DFT results

compound  space group  functional  result
W3Ag2Ni  P4/mmm, tetragonal  HSE  density of states within about 0.2 eV of the Fermi level 0.595 states/eV per atom; shear modulus (Hill average) 69.06 GPa; Young's modulus (Hill average) 187.8 GPa; elastic constant C11 439.9 GPa; elastic constant C12 126.1 GPa; elastic constant C13 151.0 GPa
Sc2CoGaGe  C2/m, monoclinic  HSE  density of states within about 0.2 eV of the Fermi level 0.403 states/eV per atom